{"compound": "a-InGaZnO4 model prepared by cooling at 270 K/ps", "system": "Zn atom (bonded to 3 O; to 4 O without the defect; 2.35 Å from the defect) at an O vacancy holding one H (charge +1; as H on metal; the missing O was bonded to 2 In, 1 Ga and 1 Zn; nearest metals Ga at 1.8 Å, In at 2.2 Å, In at 2.3 Å, Zn at 2.4 Å and In at 3.6 Å)", "method": "r2SCAN", "remark": "such values missed their lab check; a learned potential made the glass", "⁶⁷Zn quadrupolar coupling constant C_Q [MHz]": 47.0, "EFG asymmetry parameter η": 0.16}
{"compound": "a-InGaZnO (In:Ga:Zn = 2:2:1)", "system": "Zn atom (bonded to 4 O at 1.93 to 2.09 Å), defect-free, melt-quenched sample 7", "method": "HSE06 on r2SCAN geometries", "remark": "such values missed their lab check; a learned potential made the glass", "⁶⁷Zn quadrupolar coupling constant C_Q [MHz]": -19.4}
{"compound": "a-InGaZnO (In:Ga:Zn = 3:1:2)", "system": "Zn atom (bonded to 4 O; 3.41 Å from the defect) at an O vacancy (charge +2; the missing O was bonded to 2 In and 1 Ga; nearest metals In at 2.2 Å, In at 2.5 Å, Ga at 3.0 Å, Ga at 3.1 Å and In at 3.3 Å)", "method": "LAK on r2SCAN geometries", "remark": "such values missed their lab check; a learned potential made the glass; includes a lasting rearrangement of the glass", "⁶⁷Zn quadrupolar coupling constant C_Q [MHz]": 17.9}
{"compound": "a-InGaZnO (In:Ga:Zn = 4:2:3)", "system": "Zn atom (bonded to 5 O at 2.01 to 2.22 Å), defect-free, melt-quenched sample 1", "method": "r2SCAN with semicore states", "remark": "such values missed their lab check; a learned potential made the glass", "⁶⁷Zn quadrupolar coupling constant C_Q [MHz]": -11.2}
{"compound": "a-In-Zn-O (cation ratio In:Zn = 1:3)", "system": "Zn atom (bonded to 3 O and 1 H; to 4 O without the defect; 1.68 Å from the defect) at an O vacancy holding one H (charge -1; as H on metal; the missing O was bonded to 4 Zn; nearest metals Zn at 1.3 Å, Zn at 1.7 Å, Zn at 1.7 Å, Zn at 2.8 Å and In at 3.3 Å)", "method": "r2SCAN", "remark": "such values missed their lab check; a learned potential made the glass; it may ionize in a larger cell; metals trap two of the electrons, and in HSE06 such forms are almost never as stable as charge +1; includes a lasting rearrangement of the glass", "⁶⁷Zn quadrupolar coupling constant C_Q [MHz]": 10.1, "EFG asymmetry parameter η": 0.41}
{"compound": "a-InGaZnO (In:Ga:Zn = 2:3:1)", "system": "Zn atom (bonded to 5 O at 1.92 to 2.35 Å), defect-free, melt-quenched sample 1", "method": "r2SCAN with semicore states", "remark": "such values missed their lab check; a learned potential made the glass", "⁶⁷Zn quadrupolar coupling constant C_Q [MHz]": 25.3}
{"compound": "a-InGaZnO (In:Ga:Zn = 2:1:3)", "system": "Zn atom (bonded to 5 O; 3.02 Å from the defect) at an O vacancy holding one H (charge +1; as H on metal; the missing O was bonded to 1 In and 2 Zn; nearest metals Zn at 2.0 Å, Zn at 2.2 Å, In at 2.5 Å, Zn at 3.0 Å and In at 3.1 Å)", "method": "LAK on r2SCAN geometries", "remark": "such values missed their lab check; a learned potential made the glass", "⁶⁷Zn quadrupolar coupling constant C_Q [MHz]": -21.1}
{"compound": "a-In-Zn-O (cation ratio In:Zn = 2:1)", "system": "Zn atom (neighbours O at 1.92, 1.96 and 1.97 Å; H at 1.72 Å; nearest metal In at 3.05 Å; 1.72 Å from the defect) at interstitial H (charge -1; as H on metal; nearest metals Zn at 1.7 Å, In at 1.8 Å, Zn at 3.0 Å, In at 3.2 Å and In at 3.3 Å)", "method": "HSE06 on r2SCAN geometries", "remark": "such values missed their lab check; a learned potential made the glass; usually not the lowest form at this charge", "⁶⁷Zn quadrupolar coupling constant C_Q [MHz]": -20.6, "EFG asymmetry parameter η": 0.63}
{"compound": "a-Ga-Zn-O (cation ratio Ga:Zn = 1:2)", "system": "Zn atom (bonded to 4 O at 1.93 to 2.19 Å), defect-free, melt-quenched sample 2", "method": "r2SCAN with semicore states", "remark": "such values missed their lab check; a learned potential made the glass", "⁶⁷Zn quadrupolar coupling constant C_Q [MHz]": 20.7}
{"compound": "a-In-Zn-O (cation ratio In:Zn = 1:1)", "system": "Zn atom (bonded to 4 O; 3.46 Å from the defect) at an O vacancy holding one H (charge +1; as H on metal; the missing O was bonded to 3 In and 1 Zn; nearest metals Zn at 2.0 Å, In at 2.2 Å, In at 2.2 Å, In at 2.7 Å and Zn at 3.3 Å)", "method": "LAK on r2SCAN geometries", "remark": "such values missed their lab check; a learned potential made the glass", "⁶⁷Zn quadrupolar coupling constant C_Q [MHz]": 11.1}
{"compound": "a-InGaZnO (In:Ga:Zn = 2:1:1)", "system": "Zn atom (bonded to 4 O; 3.60 Å from the defect) at interstitial H (charge -1; as a hydroxyl; nearest metals Ga at 2.4 Å, In at 2.7 Å, In at 2.9 Å, Zn at 2.9 Å and In at 3.1 Å)", "method": "LAK on r2SCAN geometries", "remark": "such values missed their lab check; a learned potential made the glass; the structure isn't a minimum in HSE06; it may ionize in a larger cell; metals trap two of the electrons, and in HSE06 such forms are almost never as stable as charge +1; includes a lasting rearrangement of the glass", "⁶⁷Zn quadrupolar coupling constant C_Q [MHz]": 19.8}
{"compound": "a-In-Zn-O (cation ratio In:Zn = 1:2)", "system": "Zn atom (bonded to 5 O; 2.60 Å from the defect) at interstitial H (charge -1; as a hydroxyl; nearest metals Zn at 2.3 Å, Zn at 2.6 Å, Zn at 2.6 Å, Zn at 2.6 Å and Zn at 2.7 Å)", "method": "LAK on r2SCAN geometries", "remark": "such values missed their lab check; a learned potential made the glass; it may ionize in a larger cell; metals trap two of the electrons, and in HSE06 such forms are almost never as stable as charge +1", "⁶⁷Zn quadrupolar coupling constant C_Q [MHz]": -20.5}
{"compound": "amorphous In-Ga-Zn oxide (In:Ga:Zn = 5:1:6)", "system": "Zn atom (bonded to 4 O; 3.40 Å from the defect) at an O vacancy (charge 0; the missing O was bonded to 2 In and 1 Ga; nearest metals Ga at 1.5 Å, In at 1.8 Å, Zn at 3.2 Å, In at 3.3 Å and Zn at 3.4 Å)", "method": "r2SCAN", "remark": "such values missed their lab check; a learned potential made the glass; includes a lasting rearrangement of the glass", "⁶⁷Zn quadrupolar coupling constant C_Q [MHz]": -18.0, "EFG asymmetry parameter η": 0.46}
{"compound": "a-InGaZnO (In:Ga:Zn = 1:3:2)", "system": "Zn atom (bonded to 4 O at 1.94 to 2.02 Å), defect-free, melt-quenched sample 4", "method": "r2SCAN with semicore states", "remark": "such values missed their lab check; a learned potential made the glass; the sign means little, as η is near 1", "⁶⁷Zn quadrupolar coupling constant C_Q [MHz]": -14.5}
{"compound": "amorphous In-Zn oxide (In:Zn = 1:5)", "system": "Zn atom (bonded to 5 O; to 4 O without the defect; 3.67 Å from the defect) at an O vacancy (charge +2; the missing O was bonded to 4 Zn; nearest metals Zn at 2.1 Å, Zn at 2.5 Å, Zn at 2.6 Å, Zn at 2.7 Å and Zn at 3.7 Å)", "method": "LAK on r2SCAN geometries", "remark": "such values missed their lab check; a learned potential made the glass; includes a lasting rearrangement of the glass", "⁶⁷Zn quadrupolar coupling constant C_Q [MHz]": -14.5}
{"compound": "a-InGaZnO (In:Ga:Zn = 1:3:6)", "system": "Zn atom (bonded to 4 O; 3.92 Å from the defect) at an O vacancy holding one H (charge -1; as H on metal; the missing O was bonded to 1 Ga and 3 Zn; nearest metals Zn at 1.4 Å, Zn at 1.4 Å, Zn at 1.6 Å, Zn at 3.4 Å and Zn at 3.4 Å)", "method": "HSE06 on r2SCAN geometries", "remark": "such values missed their lab check; a learned potential made the glass; metals trap two of the electrons, and in HSE06 such forms are almost never as stable as charge +1", "⁶⁷Zn quadrupolar coupling constant C_Q [MHz]": -19.6}
{"compound": "a-Ga-Zn-O (cation ratio Ga:Zn = 5:1)", "system": "Zn atom (bonded to 5 O at 1.93 to 2.47 Å), defect-free, melt-quenched sample 1", "method": "r2SCAN", "remark": "such values missed their lab check; a learned potential made the glass", "⁶⁷Zn quadrupolar coupling constant C_Q [MHz]": 16.9, "EFG asymmetry parameter η": 0.47}
{"compound": "a-InGaZnO (In:Ga:Zn = 10:1:1)", "system": "Zn atom (bonded to 4 O at 1.98 to 2.15 Å), defect-free, melt-quenched sample 1", "method": "LAK on r2SCAN geometries", "remark": "such values missed their lab check; a learned potential made the glass", "⁶⁷Zn quadrupolar coupling constant C_Q [MHz]": 25.1}
{"compound": "a-InGaZnO (In:Ga:Zn = 2:1:2)", "system": "Zn atom (neighbours O at 1.91, 1.99, 1.99 and 2.01 Å; nearest metal Zn at 2.83 Å; 3.65 Å from the defect) at interstitial H (charge +1; as a hydroxyl; nearest metals Zn at 2.5 Å, Zn at 2.5 Å, Zn at 2.5 Å, In at 2.6 Å and In at 2.7 Å)", "method": "LAK on r2SCAN geometries", "remark": "such values missed their lab check; a learned potential made the glass; the structure isn't a minimum in HSE06", "⁶⁷Zn quadrupolar coupling constant C_Q [MHz]": 16.3, "EFG asymmetry parameter η": 0.70}